First-principles data

r2SCAN+U predicts that a (110)-oriented surface of AlGa$_{2}$O$_{6}$V [C2/c] (O-terminated, with V beneath, from the bulk band edges) has an electron affinity of 4.03 eV.

HSE06 gives the (001) surface of CuAu-ordered CuInS2 [P-4m2] (ending in half a plane of Cu over S, from the bulk band edges) an electron affinity of 4.39 eV. As measured, CuInS2 (chalcopyrite, I-42d) has an electron affinity of 4.04 eV.

HSE06 predicts that a (01$\bar{1}$8)-oriented surface of AlGaP$_{2}$ [R3m] (AlGaP2-terminated, with AlGaP2 beneath, from the bulk band edges) has an electron affinity of 3.68 eV.

r2SCAN gives a (10$\bar{1}$)-oriented surface of AgP$_{2}$ [P2$_{1}$/c] (P-terminated, with P and Ag beneath, from the bulk band edges) an electron affinity of 4.44 eV.

r2SCAN predicts that the (130) surface of Na2LiGaAs2 [Cmce] (ending in Na over As, Na, LiGa, As, Na and As, from the bulk band edges) has an electron affinity of 1.84 eV.

HSE06 predicts that a (010)-oriented surface of O$_{4}$Ti$_{2}$V [Fdd2] (terminated by 2 O, with Ti$_{2}$V beneath, from the bulk band edges) has an electron affinity of 3.04 eV.

r2SCAN predicts that a (010)-oriented surface of B$_{3}$BeNaO$_{6}$ [Pna2$_{1}$] (O-terminated, with Be beneath, from the bulk band edges) has an electron affinity of 1.59 eV.

r2SCAN gives a (100)-oriented surface of zircon-type HfO$_{4}$Si (O-terminated, with HfSiO$_{2}$ beneath, from the bulk band edges) an electron affinity of 2.29 eV.

r2SCAN+rVV10 predicts that the (001) surface of AuInSe2 [I-42m] (ending in Au over 2 Se, from the bulk band edges) has an electron affinity of 4.22 eV.

HSE06 predicts that the (10-10) surface of MgZnMnF6 [P-31c] (ending in half a plane of Mn2F4 over MgZnF4, from the bulk band edges) has an electron affinity of 1.85 eV.

r2SCAN gives a (110)-oriented surface of Cd$_{2}$MgS$_{3}$ [Cmc2$_{1}$] (Cd$_{2}$S$_{2}$-terminated, with MgCdS$_{2}$ beneath, from the bulk band edges) an electron affinity of 4.20 eV.

HSE06 gives the (001) surface of BeCdSi2P4 [I-4] (ending in half a plane of P over CdSi, from the bulk band edges) an electron affinity of 4.06 eV.

HSE06 gives a (11$\bar{2}$0)-oriented surface of delafossite AgFeO$_{2}$ [R$\bar{3}$m] (AgFeO$_{2}$-terminated, with AgFeO$_{2}$ beneath, from the bulk band edges) an electron affinity of 3.44 eV.

r2SCAN+rVV10 predicts that a (101)-oriented surface of chalcopyrite CdP$_{2}$Sn [I$\bar{4}$2d] (terminated by a half-occupied layer of P, with Cd, P and Sn beneath, from the bulk band edges) has an electron affinity of 4.08 eV. When CdP2Sn (chalcopyrite, I-42d) is measured, the electron affinity is 4.41 eV.

r2SCAN+rVV10 predicts that the (20-1) surface of In2Te5 [C2/m] (ending in Te over Te and In, from the bulk band edges) has an electron affinity of 4.25 eV.

r2SCAN gives a (10$\bar{2}$)-oriented surface of monoclinic B$_{4}$O$_{12}$PrSc$_{3}$ (terminated by a half-occupied layer of B$_{4}$O$_{12}$, with PrSc$_{3}$ beneath, from the bulk band edges) (remark: 4f levels left out) an electron affinity of 2.67 eV.

r2SCAN+U predicts that a (100)-oriented surface of CrO$_{9}$V$_{3}$ [C2/c] (terminated by a half-occupied layer of Cr, with O beneath, from the bulk band edges) has an electron affinity of 5.07 eV.

r2SCAN+rVV10 predicts that the (012) surface of C7H6NNaO3S2 [P212121] (ending in O (out of NaHOS) over H, H, H, NaHS (out of NaHOS) and HO, from the bulk band edges) has an electron affinity of 3.40 eV.

r2SCAN+rVV10 predicts that a (010)-oriented surface of Ag$_{2}$CdSSnTe$_{3}$ [Cm] (CdSnTeS-terminated, with Ag beneath, from the bulk band edges) has an electron affinity of 4.99 eV.

r2SCAN gives a (10$\bar{2}$)-oriented surface of OS$_{2}$Sm$_{2}$ [P2$_{1}$/c] (S-terminated, with Sm beneath, from the bulk band edges) (remark: 4f levels left out) an electron affinity of 2.91 eV.

HSE06 predicts that the (001) surface of LiGdCl4 [I41/a] (ending in 2 Cl over LiGd, from the bulk band edges) has an electron affinity of 3.16 eV.

HSE06 gives a (100)-oriented surface of InP$_{3}$Sr$_{3}$ [Pnma] (P-terminated, with Sr beneath, from the bulk band edges) an electron affinity of 1.97 eV.

r2SCAN+rVV10 gives a (110)-oriented surface of HgSe$_{2}$Zn [Pna2$_{1}$] (HgSe-terminated, with HgSe beneath, from the bulk band edges) an electron affinity of 5.08 eV.

HSE06 predicts that the (10-11) surface of hexagonal La(OH)3 [P63/m] (ending in half a plane of H over O, half a plane of H and O, from the bulk band edges) has an electron affinity of 0.74 eV.

r2SCAN gives a (210)-oriented surface of rock-salt OZn [Fm$\bar{3}$m] (terminated by a half-occupied layer of OZn, with OZn beneath, from the bulk band edges) an electron affinity of 3.82 eV. Experiment gives OZn (P63mc) an electron affinity of 4.35 eV (approximate).

HSE06 gives a (10$\bar{1}$)-oriented surface of double perovskite O$_{6}$SbSmSr$_{2}$ (O-terminated, with O and O beneath, from the bulk band edges) (remark: 4f levels left out) an electron affinity of 1.20 eV.

HSE06 predicts that a (11$\bar{2}$0)-oriented surface of HfMgO$_{3}$ [R3c] (O-terminated, with 2 O beneath, from the bulk band edges) has an electron affinity of 1.44 eV.

HSE06 predicts that a (111)-oriented surface of sulvanite Cu$_{3}$S$_{4}$V (terminated by 3 Cu, with S beneath, from the bulk band edges) has an electron affinity of 4.73 eV.

r2SCAN predicts that a (001)-oriented surface of As$_{2}$CaO$_{8}$Sn [C2/m] (terminated by a half-occupied layer of Ca, with O beneath, from the bulk band edges) has an electron affinity of 2.48 eV.

r2SCAN gives a (100)-oriented surface of CaFSbZn [P4/nmm] (CaFSbZn-terminated, with CaFSbZn beneath, from the bulk band edges) an electron affinity of 3.06 eV.

r2SCAN gives the (001) surface of Li4UO5 [I4/m] (ending in Li4UO5 over Li4UO5, from the bulk band edges) an electron affinity of 2.66 eV.

r2SCAN+rVV10 gives the (111) surface of antifluorite K2PtCl6 [Fm-3m] (ending in KCl3 over Pt, from the bulk band edges) an electron affinity of 5.02 eV.